Computed values

Q: What does N12 give for the (100) surface of UO3 (P212121) (13.0 Å film) (remark: doubtful: it includes the strain energy of another functional's geometry)?
A: The surface energy γ is 0.51 J/m^2.

Task: estimate the AM05 result for a neutral H interstitial in PbTi2SnO6 (Amm2) (30-atom cell, from the pure elements) (remark: doubtful: it includes the strain energy of another functional's geometry).
Answer: formation energy E_f 1.10 eV

Q: What does r2SCAN+rVV10 give for ScTaAl4 (F-43m)?
A: The average DOS within approximately ±0.4 eV of the Fermi level is 0.273 states/eV per atom.

Task: estimate the PBEsol+SOC result for GdPd2Si3 (P6/mmm).
Answer: average DOS within approximately ±0.4 eV of the Fermi level 0.610 states/eV per atom, largest single-site spin moment (m_max) 6.677 Bohr magnetons and magnitude of the largest atomic orbital magnetic moment 0.128 Bohr magnetons

Q: What does HSEsol give for KGdPdO3(100) (C2/m) (18.8 Å thick)?
A: The largest single-site spin moment (m_max) is 6.926 Bohr magnetons.

Task: estimate the HSEsol result for Te-I(0001) (11.9 Å thick).
Answer: electron affinity χ 5.06 eV
In the lab, Te (P3121) shows an electron affinity of 4.44 eV (298 K).

Task: estimate the r2SCAN result for ScPdNiGa(110) (F-43m) (10.9 Å thick).
Answer: surface energy γ 1.36 J/m^2

Q: What does PBEsol give for a neutral nickel vacancy defect in Pt4NiAu (P4/mmm) (24 atoms per supercell, pure elements as reference) (remark: doubtful)?
A: The formation energy E_f is 1.32 eV.

Q: What does r2SCAN+D3(BJ) give for a neutral sulfur vacancy defect (site 4 of 5) in Hf2Sn3S10 (P-3m1) (45 atoms per supercell, pure elements as reference)?
A: The formation energy E_f is 1.99 eV.

Task: estimate the N12 result for SrPtCuAs2 (P4/nmm).
Answer: average DOS within approximately ±0.2 eV of the Fermi level 0.262 states/eV per atom

Task: estimate the PET-OMat-S+D3(BJ) (machine-learned potential) result for ordered Hf0.75Zr0.25PdGe (Pm).
Answer: bulk elastic modulus 164 GPa

Task: estimate the PBEsol result for a neutral gallium vacancy defect (12-fold site) in ScRhGa5 (P4/mmm) (28 atoms per supercell, pure elements as reference).
Answer: formation energy E_f 1.26 eV